First-principles data

harmonic transition-state theory on r²SCAN+rVV10//rev-vdW-DF2 gives the reaction CH3C(O)O* + O* → CH2C(O)O* + OH* on Ru(10-11) (remark: the same calculation in rev-vdW-DF2 missed its lab check on barriers) a log10 of the forward rate constant in s⁻¹ (200 °C, per site at unit coverages) of -2.1, a log10 of the forward rate constant in s⁻¹ (300 °C, per site at unit coverages) of 0.2, a log10 of the forward rate constant in s⁻¹ (400 °C, per site at unit coverages) of 1.9 and a log10 of the backward rate constant in s⁻¹ (300 °C, per site at unit coverages) of 3.4. harmonic transition-state theory on optB88-vdW//rev-vdW-DF2 gives CH$_3$CH$_2$I* dissociation to CH$_3$CHI* + H* at the (110) surface of molybdenum (remark: the same calculation in rev-vdW-DF2 missed its lab check on barriers; the path may rise further; only an estimate, as no saddle converged; a reactant or product has no intact minimum; further bonds break past the saddle) a log10 of the forward rate constant in s⁻¹ (200 °C) of 7.9, a log10 of the forward rate constant in s⁻¹ (300 °C) of 8.5, a log10 of the forward rate constant in s⁻¹ (400 °C) of 9.0 and a log10 of the reaction probability per collision from the gas (300 °C) of 0.0. harmonic transition-state theory on r²SCAN+rVV10//rev-vdW-DF2 predicts that H abstraction from adsorbed SiHOC(CF$_3$)(CHC(CF$_3$)(O)), giving SiOC(CF$_3$)(CHC(CF$_3$)(O))* + H*, on Rh(111) (remark: the same calculation in rev-vdW-DF2 missed its lab check on barriers; the slab's lower magnetic state isn't used) has a log10 of the forward rate constant in s⁻¹ (200 °C) of 12.6, a log10 of the forward rate constant in s⁻¹ (300 °C) of 12.7, a log10 of the forward rate constant in s⁻¹ (400 °C) of 12.8 and a log10 of the backward rate constant in s⁻¹ (300 °C, per site at unit coverages) of 10.4.